DFT results

At the PBEsol + Boltzmann transport with a constant mean free path level, orthorhombic ReAl6 (Cmcm, No. 63) (r2SCAN structure, axes b < a < c) (remark: the same calculation in r2SCAN missed its lab check; the mean Hall coefficient's sign depends on the scattering that is assumed; so anisotropic that a polycrystal's value can lie far from the mean) shows an ordinary Hall coefficient for B ∥ a and ωcτ ≪ 1 at 295 K (RH < 0 for electrons) of -0.629 ×10⁻¹⁰ m³/C, an ordinary RH at 295 K (H ∥ b, low-field limit, negative if electron-like) of -2.60 ×10⁻¹⁰ m³/C, an ordinary part of the weak-field Hall coefficient at 295 K for H//c (RH < 0 if electron-like) of 1.02 ×10⁻¹⁰ m³/C and a low-field ordinary Hall constant at 295 K, averaged over field directions (positive if hole-like) of -0.735 ×10⁻¹⁰ m³/C.
According to r2SCAN + Boltzmann transport with a constant mean free path, Y2Rh3Ge (R-3m) (r2SCAN structure) (remark: this method missed its lab check; the bands' parts of the mean Hall coefficient nearly cancel, so unequal scattering could change even its sign; so anisotropic that a polycrystal's value can lie far from the mean) has an ordinary Hall coefficient for B ∥ a and ωcτ ≪ 1 at 295 K (RH < 0 for electrons) of -1.50 ×10⁻¹⁰ m³/C, an ordinary part of the weak-field Hall coefficient at 295 K for H//c (RH < 0 if electron-like) of 3.04 ×10⁻¹⁰ m³/C and a low-field ordinary Hall constant at 295 K, averaged over field directions (positive if hole-like) of 0.015 ×10⁻¹⁰ m³/C.
According to LAK + Boltzmann transport with a constant mean free path, hexagonal CuLi2As (P63/mmc, No. 194) (r2SCAN structure) (remark: the same calculation in r2SCAN missed its lab check; so anisotropic that a polycrystal's value can lie far from the mean) has an ordinary Hall coefficient for B ∥ a and ωcτ ≪ 1 at 295 K (RH < 0 for electrons) of -41.6 ×10⁻¹⁰ m³/C, an ordinary part of the weak-field Hall coefficient at 295 K for H//c (RH < 0 if electron-like) of 70.7 ×10⁻¹⁰ m³/C and a low-field ordinary Hall constant at 295 K, averaged over field directions (positive if hole-like) of -4.19 ×10⁻¹⁰ m³/C.
At the r2SCAN + Boltzmann transport with a constant relaxation time level, orthorhombic GaPd2Y (Pnma, No. 62) (r2SCAN structure, axes c < b < a) (remark: this method missed its lab check on Hall coefficients for a constant mean free path) shows an ordinary Hall coefficient for B ∥ a and ωcτ ≪ 1 at 295 K (RH < 0 for electrons) of 0.885 ×10⁻¹⁰ m³/C, an ordinary RH at 295 K (H ∥ b, low-field limit, negative if electron-like) of 2.44 ×10⁻¹⁰ m³/C, an ordinary part of the weak-field Hall coefficient at 295 K for H//c (RH < 0 if electron-like) of 2.68 ×10⁻¹⁰ m³/C and a low-field ordinary Hall constant at 295 K, averaged over field directions (positive if hole-like) of 2.00 ×10⁻¹⁰ m³/C.
At the PBEsol + Boltzmann transport with a constant relaxation time level, YNiP (P63/mmc) (r2SCAN structure) (remark: the same calculation in r2SCAN missed its lab check on Hall coefficients for a constant mean free path) shows an ordinary Hall coefficient for B ∥ a and ωcτ ≪ 1 at 295 K (RH < 0 for electrons) of -0.983 ×10⁻¹⁰ m³/C, an ordinary part of the weak-field Hall coefficient at 295 K for H//c (RH < 0 if electron-like) of 8.38 ×10⁻¹⁰ m³/C and a low-field ordinary Hall constant at 295 K, averaged over field directions (positive if hole-like) of 2.14 ×10⁻¹⁰ m³/C.
According to r2SCAN + SOC + Boltzmann transport with a constant mean free path, cubic Laves phase Ni2Zr (r2SCAN structure) (remark: the same calculation in r2SCAN missed its lab check; the lattice has imaginary phonons at 295 K in one or more functionals; the mean Hall coefficient's sign depends on the scattering that is assumed) has an ordinary Hall effect (OHE) coefficient at 295 K (weak field, negative for electrons) of -0.269 ×10⁻¹⁰ m³/C.
According to LAK + Boltzmann transport with a constant mean free path, rhombohedral GaCu2Sr (R-3m, No. 166) (r2SCAN structure) (remark: the same calculation in r2SCAN missed its lab check; the mean Hall coefficient's sign depends on the scattering that is assumed; so anisotropic that a polycrystal's value can lie far from the mean) has an ordinary Hall coefficient for B ∥ a and ωcτ ≪ 1 at 295 K (RH < 0 for electrons) of 0.622 ×10⁻¹⁰ m³/C, an ordinary part of the weak-field Hall coefficient at 295 K for H//c (RH < 0 if electron-like) of 2.33 ×10⁻¹⁰ m³/C and a low-field ordinary Hall constant at 295 K, averaged over field directions (positive if hole-like) of 1.19 ×10⁻¹⁰ m³/C.
At the HSE06 + Boltzmann transport with a constant relaxation time level, hexagonal AuLaSb (P63/mmc, No. 194) (r2SCAN structure) (remark: the same calculation in r2SCAN missed its lab check on Hall coefficients for a constant mean free path; without dispersion, so weakly bound layers or chains may lie too far apart; its Fermi surface is small, so slight doping could change this greatly; this method found a gap on its coarse mesh, which may be false) shows an ordinary Hall coefficient for B ∥ a and ωcτ ≪ 1 at 295 K (RH < 0 for electrons) of 228 ×10⁻¹⁰ m³/C, an ordinary part of the weak-field Hall coefficient at 295 K for H//c (RH < 0 if electron-like) of 388 ×10⁻¹⁰ m³/C and a low-field ordinary Hall constant at 295 K, averaged over field directions (positive if hole-like) of 282 ×10⁻¹⁰ m³/C.